Relaxed structures from a DFT study of these cases, among others:
- a bilayer of H-MoSeTe (Se-Mo-Te from the bottom) in AbA BcB stacking; sites lettered from the bottom, anions in capitals
- a bilayer of H-MoSeTe (Se-Mo-Te from the bottom) in AbA CaC stacking; sites lettered from the bottom, anions in capitals
- a bilayer of H-MoSeTe (Se-Mo-Te from the bottom) midway between AbA BcB and AbA CaC stacking; sites lettered from the bottom, anions in capitals
- a bilayer of H-MoSeTe (Se-Mo-Te from the bottom) in AbA AbA stacking; sites lettered from the bottom, anions in capitals
- a bilayer of H-MoSeTe (Se-Mo-Te from the bottom) sliding from AbA BcB to AbA CaC stacking; sites lettered from the bottom, anions in capitals
- a bilayer of H-MoSeTe (Se-Mo-Te from the bottom) with its upper layer shifted 1/6 of the cell's long diagonal from AbA AbA stacking; sites lettered from the bottom, anions in capitals
- a bilayer of H-MoSeTe (Se-Mo-Te from the bottom) with its upper layer shifted 5/12 of the cell's long diagonal from AbA AbA stacking; sites lettered from the bottom, anions in capitals
- a bilayer of H-MoSeTe (Se-Mo-Te from the bottom) with its upper layer shifted 7/12 of the cell's long diagonal from AbA AbA stacking; sites lettered from the bottom, anions in capitals

They can include metastable forms, forms that only their symmetry keeps from distorting, and reference structures, such as a clean host or a free molecule. Many lattices were held, and may come from another functional.

A free-standing sheet (2 Mo, 2 Se and 2 Te atoms), relaxed in r2SCAN+rVV10:
6
Lattice="2.9605 -1.7092 0 2.9605 1.7092 0 0 0 25" pbc="T T F"
Se 0 0 7.02
Mo 1.974 0 8.628
Te 0 0 10.483
Se 0 0 14.517
Mo 1.974 0 16.126
Te 0 0 17.98

A free-standing sheet (2 Mo, 2 Se and 2 Te atoms), relaxed in r2SCAN+rVV10 with the layers' lateral shift held:
6
Lattice="2.9605 -1.7092 0 2.9605 1.7092 0 0 0 25" pbc="T T F"
Se 0.003 0 7.156
Mo 1.974 0 8.764
Te 5.917 0 10.619
Se 0.99 0 14.381
Mo 2.96 0 15.99
Te 0.984 0 17.844

A free-standing sheet (2 Mo, 2 Se and 2 Te atoms), relaxed in r2SCAN+rVV10:
6
Lattice="2.9605 -1.7092 0 2.9605 1.7092 0 0 0 25" pbc="T T F"
Se 0 0 7.349
Mo 1.974 0 8.957
Te 0 0 10.812
Se 1.974 0 14.188
Mo 3.947 0 15.797
Te 1.974 0 17.651

A free-standing sheet (2 Mo, 2 Se and 2 Te atoms), relaxed in r2SCAN+rVV10 with the layers' lateral shift held:
6
Lattice="2.9605 -1.7092 0 2.9605 1.7092 0 0 0 25" pbc="T T F"
Se 5.919 0 7.313
Mo 1.974 0 8.92
Te 0.002 0 10.775
Se 2.466 0 14.225
Mo 4.441 0 15.834
Te 2.469 0 17.687

A free-standing sheet (2 Mo, 2 Se and 2 Te atoms), relaxed in r2SCAN+rVV10 with the layers' lateral shift held:
6
Lattice="2.9605 -1.7092 0 2.9605 1.7092 0 0 0 25" pbc="T T F"
Se 0 0 7.279
Mo 1.974 0 8.886
Te 0 0 10.742
Se 2.961 0 14.259
Mo 4.934 0 15.868
Te 2.96 0 17.721

A free-standing sheet (2 Mo, 2 Se and 2 Te atoms), relaxed in r2SCAN+rVV10 with the layers' lateral shift held:
6
Lattice="2.9605 -1.7092 0 2.9605 1.7092 0 0 0 25" pbc="T T F"
Se 0.001 0 7.296
Mo 1.974 0 8.904
Te 5.919 0 10.758
Se 3.455 0 14.241
Mo 5.428 0 15.851
Te 3.452 0 17.704

A free-standing sheet (2 Mo, 2 Se and 2 Te atoms), relaxed in r2SCAN+rVV10:
6
Lattice="2.9605 -1.7092 0 2.9605 1.7092 0 0 0 25" pbc="T T F"
Se 0 0 7.324
Mo 1.974 0 8.933
Te 0 0 10.787
Se 3.947 0 14.213
Mo 0 0 15.823
Te 3.947 0 17.675

A free-standing sheet (2 Mo, 2 Se and 2 Te atoms), relaxed in r2SCAN+rVV10 with the layers' lateral shift held:
6
Lattice="2.9605 -1.7092 0 2.9605 1.7092 0 0 0 25" pbc="T T F"
Se 5.918 0 7.153
Mo 1.973 0 8.76
Te 0.004 0 10.616
Se 4.931 0 14.385
Mo 0.987 0 15.994
Te 4.937 0 17.847

A free-standing sheet (2 Mo, 2 Se and 2 Te atoms), relaxed in rev-vdW-DF2:
6
Lattice="2.952 -1.7043 0 2.952 1.7043 0 0 0 25" pbc="T T F"
Se 0 0 7.031
Mo 1.968 0 8.656
Te 0 0 10.53
Se 0 0 14.471
Mo 1.968 0 16.098
Te 0 0 17.969

A free-standing sheet (2 Mo, 2 Se and 2 Te atoms), relaxed in rev-vdW-DF2 with the layers' lateral shift held:
6
Lattice="2.952 -1.7043 0 2.952 1.7043 0 0 0 25" pbc="T T F"
Se 0.004 0 7.164
Mo 1.969 0 8.789
Te 5.9 0 10.663
Se 0.988 0 14.337
Mo 2.952 0 15.964
Te 0.98 0 17.836

A free-standing sheet (2 Mo, 2 Se and 2 Te atoms), relaxed in rev-vdW-DF2:
6
Lattice="2.952 -1.7043 0 2.952 1.7043 0 0 0 25" pbc="T T F"
Se 0 0 7.375
Mo 1.968 0 8.999
Te 0 0 10.873
Se 1.968 0 14.127
Mo 3.936 0 15.754
Te 1.968 0 17.626

A free-standing sheet (2 Mo, 2 Se and 2 Te atoms), relaxed in rev-vdW-DF2 with the layers' lateral shift held:
6
Lattice="2.952 -1.7043 0 2.952 1.7043 0 0 0 25" pbc="T T F"
Se 5.902 0 7.334
Mo 1.968 0 8.958
Te 0.002 0 10.832
Se 2.458 0 14.168
Mo 4.428 0 15.795
Te 2.462 0 17.667

A free-standing sheet (2 Mo, 2 Se and 2 Te atoms), relaxed in rev-vdW-DF2 with the layers' lateral shift held:
6
Lattice="2.952 -1.7043 0 2.952 1.7043 0 0 0 25" pbc="T T F"
Se -0.001 0 7.295
Mo 1.968 0 8.92
Te 0 0 10.794
Se 2.952 0 14.206
Mo 4.92 0 15.834
Te 2.952 0 17.705

A free-standing sheet (2 Mo, 2 Se and 2 Te atoms), relaxed in rev-vdW-DF2 with the layers' lateral shift held:
6
Lattice="2.952 -1.7043 0 2.952 1.7043 0 0 0 25" pbc="T T F"
Se 0.001 0 7.315
Mo 1.968 0 8.94
Te 5.902 0 10.813
Se 3.446 0 14.187
Mo 5.412 0 15.815
Te 3.442 0 17.685

A free-standing sheet (2 Mo, 2 Se and 2 Te atoms), relaxed in rev-vdW-DF2:
6
Lattice="2.952 -1.7043 0 2.952 1.7043 0 0 0 25" pbc="T T F"
Se 0 0 7.345
Mo 1.968 0 8.97
Te 0 0 10.843
Se 3.936 0 14.156
Mo 0 0 15.785
Te 3.936 0 17.655

A free-standing sheet (2 Mo, 2 Se and 2 Te atoms), relaxed in rev-vdW-DF2 with the layers' lateral shift held:
6
Lattice="2.952 -1.7043 0 2.952 1.7043 0 0 0 25" pbc="T T F"
Se 5.9 0 7.16
Mo 1.967 0 8.784
Te 0.004 0 10.659
Se 4.916 0 14.342
Mo 0.984 0 15.969
Te 4.924 0 17.84

A free-standing sheet (2 Mo, 2 Se and 2 Te atoms), relaxed in optB86b-vdW:
6
Lattice="2.949 -1.7026 0 2.949 1.7026 0 0 0 25" pbc="T T F"
Se 0 0 7.028
Mo 1.966 0 8.653
Te 0 0 10.528
Se 0 0 14.473
Mo 1.966 0 16.1
Te 0 0 17.972

A free-standing sheet (2 Mo, 2 Se and 2 Te atoms), relaxed in optB86b-vdW with the layers' lateral shift held:
6
Lattice="2.949 -1.7026 0 2.949 1.7026 0 0 0 25" pbc="T T F"
Se 0.004 0 7.159
Mo 1.967 0 8.784
Te 5.894 0 10.659
Se 0.987 0 14.341
Mo 2.949 0 15.969
Te 0.979 0 17.841

A free-standing sheet (2 Mo, 2 Se and 2 Te atoms), relaxed in optB86b-vdW:
6
Lattice="2.949 -1.7026 0 2.949 1.7026 0 0 0 25" pbc="T T F"
Se 0 0 7.369
Mo 1.966 0 8.994
Te 0 0 10.869
Se 1.966 0 14.132
Mo 3.932 0 15.759
Te 1.966 0 17.632

A free-standing sheet (2 Mo, 2 Se and 2 Te atoms), relaxed in optB86b-vdW with the layers' lateral shift held:
6
Lattice="2.949 -1.7026 0 2.949 1.7026 0 0 0 25" pbc="T T F"
Se 5.896 0 7.328
Mo 1.966 0 8.953
Te 0.002 0 10.827
Se 2.456 0 14.173
Mo 4.424 0 15.801
Te 2.459 0 17.673

A free-standing sheet (2 Mo, 2 Se and 2 Te atoms), relaxed in optB86b-vdW with the layers' lateral shift held:
6
Lattice="2.949 -1.7026 0 2.949 1.7026 0 0 0 25" pbc="T T F"
Se 0 0 7.29
Mo 1.966 0 8.915
Te 0 0 10.79
Se 2.949 0 14.21
Mo 4.915 0 15.838
Te 2.949 0 17.71

A free-standing sheet (2 Mo, 2 Se and 2 Te atoms), relaxed in optB86b-vdW with the layers' lateral shift held:
6
Lattice="2.949 -1.7026 0 2.949 1.7026 0 0 0 25" pbc="T T F"
Se 0.001 0 7.309
Mo 1.966 0 8.934
Te 5.896 0 10.808
Se 3.442 0 14.191
Mo 5.406 0 15.82
Te 3.439 0 17.691

A free-standing sheet (2 Mo, 2 Se and 2 Te atoms), relaxed in optB86b-vdW:
6
Lattice="2.949 -1.7026 0 2.949 1.7026 0 0 0 25" pbc="T T F"
Se 0 0 7.339
Mo 1.966 0 8.965
Te 0 0 10.838
Se 3.932 0 14.161
Mo 0 0 15.79
Te 3.932 0 17.661

A free-standing sheet (2 Mo, 2 Se and 2 Te atoms), relaxed in optB86b-vdW with the layers' lateral shift held:
6
Lattice="2.949 -1.7026 0 2.949 1.7026 0 0 0 25" pbc="T T F"
Se 5.894 0 7.154
Mo 1.965 0 8.78
Te 0.004 0 10.655
Se 4.911 0 14.346
Mo 0.983 0 15.974
Te 4.919 0 17.845

A free-standing sheet (2 Mo, 2 Se and 2 Te atoms), relaxed in LDA:
6
Lattice="2.9054 -1.6775 0 2.9054 1.6775 0 0 0 25" pbc="T T F"
Se 0 0 7.057
Mo 1.937 0 8.664
Te 0 0 10.523
Se 0 0 14.477
Mo 1.937 0 16.086
Te 0 0 17.943

A free-standing sheet (2 Mo, 2 Se and 2 Te atoms), relaxed in LDA with the layers' lateral shift held:
6
Lattice="2.9054 -1.6775 0 2.9054 1.6775 0 0 0 25" pbc="T T F"
Se 0.003 0 7.212
Mo 1.937 0 8.819
Te 5.807 0 10.679
Se 0.971 0 14.321
Mo 2.906 0 15.93
Te 0.965 0 17.788

A free-standing sheet (2 Mo, 2 Se and 2 Te atoms), relaxed in LDA:
6
Lattice="2.9054 -1.6775 0 2.9054 1.6775 0 0 0 25" pbc="T T F"
Se 0 0 7.468
Mo 1.937 0 9.074
Te 0 0 10.935
Se 1.937 0 14.065
Mo 3.874 0 15.675
Te 1.937 0 17.533

A free-standing sheet (2 Mo, 2 Se and 2 Te atoms), relaxed in LDA with the layers' lateral shift held:
6
Lattice="2.9054 -1.6775 0 2.9054 1.6775 0 0 0 25" pbc="T T F"
Se 5.808 0 7.417
Mo 1.937 0 9.023
Te 0.003 0 10.884
Se 2.42 0 14.116
Mo 4.358 0 15.726
Te 2.423 0 17.583

A free-standing sheet (2 Mo, 2 Se and 2 Te atoms), relaxed in LDA with the layers' lateral shift held:
6
Lattice="2.9054 -1.6775 0 2.9054 1.6775 0 0 0 25" pbc="T T F"
Se 5.81 0 7.37
Mo 1.937 0 8.977
Te 0 0 10.837
Se 2.906 0 14.162
Mo 4.842 0 15.773
Te 2.905 0 17.63

A free-standing sheet (2 Mo, 2 Se and 2 Te atoms), relaxed in LDA with the layers' lateral shift held:
6
Lattice="2.9054 -1.6775 0 2.9054 1.6775 0 0 0 25" pbc="T T F"
Se 0.001 0 7.393
Mo 1.937 0 9
Te 5.809 0 10.859
Se 3.392 0 14.14
Mo 5.327 0 15.751
Te 3.387 0 17.607

A free-standing sheet (2 Mo, 2 Se and 2 Te atoms), relaxed in LDA:
6
Lattice="2.9054 -1.6775 0 2.9054 1.6775 0 0 0 25" pbc="T T F"
Se 0 0 7.428
Mo 1.937 0 9.035
Te 0 0 10.894
Se 3.874 0 14.104
Mo 0 0 15.716
Te 3.874 0 17.572

A free-standing sheet (2 Mo, 2 Se and 2 Te atoms), relaxed in LDA with the layers' lateral shift held:
6
Lattice="2.9054 -1.6775 0 2.9054 1.6775 0 0 0 25" pbc="T T F"
Se 5.808 0 7.206
Mo 1.937 0 8.813
Te 0.003 0 10.673
Se 4.839 0 14.327
Mo 0.968 0 15.936
Te 4.846 0 17.793

A free-standing sheet (2 Mo, 2 Se and 2 Te atoms), relaxed in r2SCAN+rVV10 with the layers' lateral shift held:
6
Lattice="2.9605 -1.7092 0 2.9605 1.7092 0 0 0 25" pbc="T T F"
Se 2.96 1.705 7.228
Mo 1.974 -0.001 8.835
Te 2.961 -1.705 10.691
Se 2.961 0.423 14.31
Mo 4.934 0.428 15.919
Te 2.96 0.431 17.772
